DFT results

A S_Si center in Si-I (in its lowest form at each charge) was studied in r2SCAN meta-GGA, where its elastic dipole P at charge +2, Fermi level at the valence band maximum, with Pij = P δij (positive for expansion of the host) equals 0.2 eV.
Within DD-r2SCAN, an Os_C center in cubic diamond (C) (in its lowest form at each charge) is found to have an elastic dipole P at charge 0, with Pij = P δij (positive for expansion of the host) of 40.5 eV.
Within RPBE, a W_Al center in B2 AlRu (space group No. 221) (remark: not checked against measurements) is found to have an isotropic elastic dipole (positive for lattice expansion) of 3.7 eV.
Within GGA-PBEsol, a Cu_Al center in face-centered cubic Al (remark: this method missed its lab check) is found to have an isotropic elastic dipole (positive for lattice expansion) of -3.4 eV.